We ran r2SCAN+D3(BJ) on In3TeSeS (space group Cm, monoclinic) (at 3 GPa) and found that its computed band gap E_g is 0.72 eV.
We ran DFT-LDA on ZrHfSr2O6 (space group P4/m, tetragonal) (remark: doubtful: it includes the strain energy of another functional's geometry) and found that its heat of formation is -3.67 eV per atom.